Calculations on the reaction OH* + phenol → OPh* + H2O on methyl-functionalized amorphous SiO2 (model of SiOCH) with 2.8 Si-CH3/nm² and 1.4 OH/nm² (1.45 nm² cell, gas at 10 Pa) with transition-state theory on HSE06-D3(BJ)//r²SCAN+rVV10 (remark: r2SCAN+rVV10 missed its lab check on sticking probabilities; one patch of a glass that a learned potential made; the slab may have a lower form; with estimated vibrations) yield a log10 of the net rate per site in s⁻¹, ignoring competing reactions (150 °C) of -9.0, a log10 of the net rate per site in s⁻¹, ignoring competing reactions (250 °C) of -7.5, a log10 of the net rate per site in s⁻¹, ignoring competing reactions (350 °C) of -6.6 and a log10 of the net rate per site in s⁻¹, ignoring competing reactions (450 °C) of -5.8.
Calculations on the reaction O-[C3H9Si]* + MoOCl4 → O-MoCl4(O[C3H9Si])* at a full inhibitor layer of (dimethylamino)trimethylsilane (bound by SiMe3(NMe2) + H* → SiC3H9* + C2H7N; 2.7 per nm²) on amorphous Al2O3 surface bearing 7.2 OH groups per nm² (1.11 nm² cell, gas at 10 Pa) with transition-state theory on r²SCAN+rVV10 (remark: not checked against measurements; an unconfirmed saddle; one patch of a glass that a learned potential made; the product can fall back, so it assumes a further step that takes 1 s; the slab has a lower form; with estimated vibrations) yield a log10 of the net rate per site in s⁻¹, ignoring competing reactions (250 °C) of -10.3, a log10 of the net rate per site in s⁻¹, ignoring competing reactions (400 °C) of -8.2 and a log10 of the net rate per site in s⁻¹, ignoring competing reactions (550 °C) of -8.1.
With transition-state theory on optB88-vdW//r²SCAN+rVV10, we obtain for the reaction Ru(EtCp)2 → Ru(EtCp)* + EtCp* (Ru(EtCp)2 = bis(ethylcyclopentadienyl)ruthenium) at a full inhibitor layer of acetic acid (bound by AcOH → C2H3O2* + ½ H2; 7.4 per nm²) on bare W(110) (1.48 nm² cell, gas at 10 Pa) (remark: not checked against measurements; a surface atom is drawn up, over an unknown barrier; from a constrained structure, not a true saddle; its electronic state is in doubt; the final products' energy is unknown; the inhibitors move aside, over an unknown barrier; with estimated vibrations) a log10 of the net rate per site in s⁻¹, ignoring competing reactions (150 °C) of -109.9, a log10 of the net rate per site in s⁻¹, ignoring competing reactions (250 °C) of -89.3 and a log10 of the net rate per site in s⁻¹, ignoring competing reactions (350 °C) of -75.2.
With transition-state theory on optB88-vdW//r²SCAN+rVV10, we obtain for the reaction [C4H11N]* + MoCl5 → [C4H11N]·MoCl5 at a full inhibitor layer of butylamine (bound by BuNH2 → C4H11N*; 1.7 per nm²), less one molecule per cell, on a-Si3N4 with 4.3 NH2/nm² and 4.3 NH/nm² (1.16 nm² cell, gas at 10 Pa) (remark: not checked against measurements; its edge-sharing tetrahedra may be unusually reactive; one patch of a glass that a learned potential made; the slab has a lower form; with estimated vibrations) a log10 of the net rate per site in s⁻¹, ignoring competing reactions (250 °C) of -7.3, a log10 of the net rate per site in s⁻¹, ignoring competing reactions (400 °C) of -3.3 and a log10 of the net rate per site in s⁻¹, ignoring competing reactions (550 °C) of -2.9.
Calculations on the reaction [C5H7O2]* + Ru(C6H6)(chd) → [C5H7O2]Ru(C6H6)* + chd (Ru(C6H6)(chd) = (benzene)(1,3-cyclohexadiene)ruthenium) at a full inhibitor layer of acetylacetone (enol) (bound by Hacac → C5H7O2* + ½ H2; 2.5 per nm²) on bare Ru(0001) (1.57 nm² cell, gas at 10 Pa) with transition-state theory on optB88-vdW//r²SCAN+rVV10 (remark: not checked against measurements; from a constrained structure, not a true saddle; with estimated vibrations) yield a log10 of the net rate per site in s⁻¹, ignoring competing reactions (150 °C) of -22.5, a log10 of the net rate per site in s⁻¹, ignoring competing reactions (250 °C) of -18.4 and a log10 of the net rate per site in s⁻¹, ignoring competing reactions (350 °C) of -15.6.